DFT results

clean (111) surface of Pt, reaction MoOCl4 → MoOCl3* + Cl* (dissociative adsorption), surface cell area 1.07 nm²; r²SCAN+rVV10 (remark: its electronic state is in doubt; the saddle covers only a later part of the step); Mo-Cl distance at the transition state (a bond that the reaction breaks): 3.56 Å; lower bound on the transition state's imaginary frequency: 48 cm-1